1. Ba2BiNbO6 (space group C2/m): r2SCAN single-crystal elastic constant C11 221 GPa, single-crystal elastic constant C12 75.2 GPa, single-crystal elastic constant C13 100 GPa, single-crystal elastic constant C22 212 GPa, single-crystal elastic constant C23 107 GPa, single-crystal elastic constant C33 212 GPa
2. Ca5PoSe4 (space group I4/m, No. 87): r2SCAN+rVV10 hole effective mass in the ab plane 0.66 m_e, hole effective mass along the c axis 0.94 m_e
3. NiN2Se2 (space group C2/m, No. 12): HSE06 calculated Eg (direct) 1.16 eV, calculated energy gap including spin-orbit interaction 0.30 eV, calculated minimum direct band gap with spin-orbit coupling 1.12 eV
4. ZrTiO4 (zirconium titanate) (space group P2_1/c, No. 14): r2SCAN 4d orbital population per Zr atom (occupied states) 1.7, occupied Zr 4d band center relative to the valence band maximum -3.65 eV, 3d orbital population per Ti atom (occupied states) 1.9, occupied Ti 3d band center relative to the valence band maximum -3.41 eV, 2p orbital population per O atom (occupied states) 4.9, occupied O 2p band center relative to the valence band maximum -2.57 eV
5. Rh3GeB (space group P4/mbm, No. 127): r2SCAN bulk resistivity times mean free path along the axis where the product is largest 91.1 ×10⁻¹⁶ Ω m²
6. HfZr3Sn2C2 (space group P3m1, No. 156): r2SCAN (remark: metallic, and in good metals electrons carry most of the heat) ratio of bulk modulus to shear modulus 1.58, longitudinal sound velocity 5.57 km/s, transverse elastic wave velocity vt 3.27 km/s, Debye-averaged speed of sound 3.62 km/s, Debye temperature 412 K, κ_min 0.98 W/mK
7. CsCoRuCl6 (space group C2): r2SCAN+U+rVV10 shortest Ru–Cl bond length 2.34 Å, shortest Co–Cl bond length 2.43 Å, shortest Cs–Cl bond length 3.40 Å
8. Gd4GeO8 (space group Pnma, No. 62): r2SCAN hole effective mass along the c axis 0.83 m_e